Task: estimate the HSE06 ΔSCF on r²SCAN+rVV10 geometries result for a surface O atom (bonded to H and Si, and to Fe of the adsorbate; 0.1 Å above the adsorbate-free surface's top heavy atom) beside the adsorbed product of the step O-Fe(C5H5)* + H2S → O-Fe(SH)* + CpH (earlier: FeCp2 binds at O-H and loses Cp as CpH) on (101)-oriented α-cristobalite SiO2 with a single-silanol surface concentration of 4.9 × 10¹⁴ cm⁻² (at a coverage of 0.61/nm²) (remark: its lab check passed, but had no case like this; the product may have lower forms).
Answer: core-level O 1s binding energy (from the vacuum level of the adsorbate-free surface, calibrated to one measured line) 540.16 eV and core-level O 1s binding-energy shift (relative to the substrate's own line) 2.21 eV

Q: What does PBEsol ΔSCF on r²SCAN+rVV10 geometries give for a surface O atom (bonded to 2 Al, and to Al of the adsorbate; accepting an H bond from O; level with the adsorbate-free surface's top heavy atom) beside the adsorbed product of the step O-AlMe2* + H2O2 → O-AlMe(OMe)* + H2O (earlier: AlMe3 monomer binds at O-H and loses Me as CH4) on hydroxylated (0001) surface of α-Al2O3 with a bridging OH density of 15.3 nm⁻² (at a coverage of 0.73/nm²) (remark: its lab check passed, but had no case like this; the product may have lower forms)?
A: The core-level O 1s binding energy (from the vacuum level of the adsorbate-free surface, calibrated to one measured line) is 534.21 eV and the core-level O 1s binding-energy shift (relative to the substrate's own line) is -0.13 eV.